Calculated properties

crystal  symmetry  case  theory  remark  result  experimental value
hexagonal ScTlSe$_2$  P6$_3$/mmc  -  GGA-PBEsol  -  direction-averaged hole mass m$_h$ (harmonic mean) 0.223 m_0; Voigt–Reuss–Hill shear modulus 27.75 GPa; isotropic Young's modulus in the Voigt–Reuss–Hill (VRH) scheme 70.12 GPa; c$_{11}$ 80.93 GPa; c$_{12}$ 28.98 GPa  -
orthorhombic Ba$_2$In$_2$O$_5$  Ima2  (001) plane strained biaxially by +2%, remaining dimensions unchanged  MACE-MPA-0 (machine-learned potential)  -  strain energy per atom 8.933 meV/atom; mean in-plane normal stress in the tension-positive convention 3.828 GPa  -
gamma-Mg$_2$GeO$_4$  -  (001)-plane biaxial strain: +2%  r²SCAN  -  frequency of the lowest Γ-point optical mode (negative values denote imaginary frequencies) 191.0 1/cm; average high-frequency dielectric constant 3.192; n$_{avg}$ (long-wavelength limit, mean over directions) 1.787; optical anisotropy Δn (n$_e$ − n$_o$) -0.018  unstrained Mg2GeO4 (spinel, Fd-3m): refractive index 1.768 (at 589 nm)
cubic NbVW$_2$  F$\bar{4}$3m  -  GGA-PBEsol  without LO-TO splitting  highest optical phonon frequency at Γ 276 1/cm  -
monoclinic Pb$_4$SSe$_2$Te  P2/m  -  r²SCAN  doubtful  direction-averaged hole mass m$_h$ (harmonic mean) 0.122 m_0  -
tetragonal Ba$_3$LaN$_4$  I4/mmm  -  GGA-PBEsol  -  atomic volume 20.7 Å³/atom  -
NaCl-type SrSe  -  -  r²SCAN  -  orientation-averaged phonon thermal conductivity at 300 K 16.24 W/m·K; direction-averaged lattice contribution to the thermal conductivity at 300 K with every element isotopically pure 17.52 W/m·K  -
orthorhombic VSi$_2$  Fddd  same cell size and shape as TiSi$_2$  HISS  -  electronic density of states near the Fermi level (within about 0.2 eV) 0.234 states/eV per atom  -
AgAlS2  P-4m2  -  r²SCAN  without LO-TO splitting  highest optical phonon frequency at Γ 469 1/cm  -
YSeO3F  P21/m  -1.5% uniaxial strain along [100]  r²SCAN  -  calculated energy band gap 4.49 eV  -
InGa3P2Sb2  R3m  -  GGA-PBEsol  -  E$_{form}$ -0.12 eV atom⁻¹  -
tetragonal K$_2$Mg$_2$SbP  P4mm  1/1 superlattice  GGA-PBEsol  doubtful  direction-averaged hole mass m$_h$ (harmonic mean) 0.555 m_0  -
tetragonal MoNb$_2$CN$_2$  I4/mmm  -  MACE-MPA-0 (machine-learned potential)  -  E$_{form}$ -0.60 eV atom⁻¹  -
tetragonal Mo$_5$RhAl$_2$  P$\bar{4}$m2  -  HSE  -  electronic density of states near the Fermi level (within about 0.2 eV) 0.557 states/eV per atom  -
Cs2LaBiTe4  P2/m  -  GGA-PBEsol  -  E$_{form}$ -1.03 eV atom⁻¹  -
tetragonal Cs$_2$MoF$_5$  P4/mmm  (001)-plane biaxial strain: -0.75%  GGA-PBEsol  not the ground state  maximum spin magnetic moment on a single atom 1.861 μB; strain energy per atom 0.290 meV/atom; mean in-plane normal stress in the tension-positive convention -0.279 GPa  -